[PBE] Ru2IrNiSi8 in R3m: ρ = 6.312 g/cm^3, average distance from each atom to its closest neighbor = 2.412 Å, length of lattice vector a = 3.887 Å, c-axis lattice parameter = 40.87 Å, average nearest-neighbor distance at the 8-coordinate Ir site = 2.467 Å